First-principles data

We ran DFT (r2SCAN) on hexagonal PtV2C (P63/mmc) (rich: C) and found that its surface energy of the most stable facet and termination in the C-rich limit is 1.48 J m-2 and its C-rich-limit work function ϕ of the energetically favoured termination of the easiest-to-form face is 4.60 eV.
We ran DFT (r2SCAN) on hexagonal Ta2HfB2C2 (P-6m2) (rich: C) and found that its surface energy of the most stable facet and termination in the C-rich limit is 2.46 J m-2 and its C-rich-limit work function ϕ of the energetically favoured termination of the easiest-to-form face is 6.33 eV.
We ran DFT (PBEsol) on hexagonal Mo2Zr2C3As (P63/mmc) (rich: C) and found that its surface energy of the most stable facet and termination in the C-rich limit is 0.96 J m-2 and its C-rich-limit work function ϕ of the energetically favoured termination of the easiest-to-form face is 5.28 eV.
We ran DFT (r2SCAN) on hexagonal PtW3C2 (P-6m2) (rich: C) and found that its surface energy of the most stable facet and termination in the C-rich limit is 2.06 J m-2 and its C-rich-limit work function ϕ of the energetically favoured termination of the easiest-to-form face is 4.93 eV.